DFT results

At the r²SCAN level, Pd4AuAl [C2/m] shows an average Bader charge of Pd of -0.38 e, an average Bader charge of Au of -0.32 e and an average Bader charge of Al of 1.85 e.
According to r²SCAN, LiCdZn2F8 [C2/m] has an average volume per atom of 11.9 Å³/atom.
At the r²SCAN level, TiNbCu4 [Immm] shows a B0 of 166 GPa.
According to r²SCAN, Sc5Zr [P-62m] has a g(EF) of 1.02 per eV per atom.
According to r²SCAN, TiNbWIr [F-43m] has a lightness (L*) of 84, a CIE 1976 a* coordinate of 4, a CIE 1976 b* coordinate of 2 and a chroma in the CIE L*a*b* colour space of 4.
At the r²SCAN level, Sc2Ir3Al9 [C2/c] shows an average volume per atom of 15.9 Å³/atom.
At the r²SCAN level, U4PS3 [R-3m] shows a magnetic moment per atom of 1.29 μB per atom.
According to r²SCAN, BaCu2Se2 [Fddd] has a shear modulus of 18.9 GPa, a Young's modulus of elasticity of 51.4 GPa, a transverse contraction ratio of 0.36, a mass per unit volume of 6.17 g/cm³, a K of 59.4 GPa and a Ranganathan–Ostoja-Starzewski anisotropy index of 2.8.
According to HSE, Na2Cu(SO4)2·6H2O [P21/c] has a calculated energy gap of 4.72 eV.
At the r²SCAN level, Sr2NiCuN [P4/mmm] shows a B0 of 65 GPa.
At the r²SCAN level, LaMo2Ge2C [P4/mmm] shows an interband contribution to ε2 at 0.5 eV of 26, an interband contribution to ε2 at 0.75 eV of 27, an interband contribution to ε2 at 1 eV of 26, an interband contribution to ε2 at 1.25 eV of 23, an interband contribution to ε2 at 1.5 eV of 24 and an interband contribution to ε2 at 2 eV of 21.
At the HSE level, NaFe(SO4)F·2H2O [P21/m] shows a calculated energy gap of 4.30 eV.
According to r²SCAN, MgZn(SO4)2 [P21/c] has a B0 of 76 GPa.
According to r²SCAN, Sr3Pd20Ge6 [Fm-3m] has a bare conduction-electron plasma energy Ep of 3.13 eV, a lowest volume plasmon energy Ep of 23.04 eV, a localised surface plasmon Q factor (−ε1/ε2) for 633 nm light of 0.35, a solar absorptivity of the opaque material of 44 %, a visible light transmittance of a 10 nm film of 34 % and a ⟨ε2^inter⟩ (800–2500 nm) of 31.
According to r2SCAN+U, LiCeO2 [P21/c] has a C44 of 39.3 GPa, a C55 of 57.7 GPa, a C66 of 65.3 GPa, a C15 of 27.5 GPa, a C25 of -7.7 GPa and a C35 of -13.7 GPa.
At the r²SCAN level, BaSn4 [I4/mmm] shows a ratio of absorption cross-section to particle volume for a small sphere suspended in water at wavelengths of 400 to 700 nm of 12 μm²/μm³ and a ratio of absorption cross-section to particle volume for a small sphere suspended in water at wavelengths of 700 to 1350 nm of 3.9 μm²/μm³.